## SiMe2(NMe2)2 adsorbed on bare β-Si3N4(0001), coverage 0.67 × 10¹⁴ cm⁻², molecular state
r2SCAN+rVV10 results
remark: the surface is metastable, as it has a lower form; at best metastable, as a reacted form is lower in r2SCAN+rVV10
shortest bond from adsorbate Si to surface N: 2.16 Å
shortest bond from adsorbate N to surface Si: 1.88 Å
largest change in Si-N bond length on adsorption: 0.224 Å
largest change in C-N bond length on adsorption: 0.058 Å
largest change in Si-C bond length on adsorption: 0.022 Å